- Al5GaNP3As2 [Pm]: SOGGA11 V/N 19.1 Å³ per atom
- Ta7Pd6 [R-3m]: EAM (force field) V/N 17.4 Å³ per atom